Si2H6 adsorbed on Ti5Si3(0001) exposing both Si and Ti atoms
functional: rev-vdW-DF2
remark: the program warned about an electronic state
minimum adsorbate–surface Si–Ti distance: 2.60 Å
minimum adsorbate–surface H–Ti distance: 1.86 Å
longest Si-H bond length in the adsorbate: 1.66 Å
d(Si–Si) in the adsorbate: 2.35 Å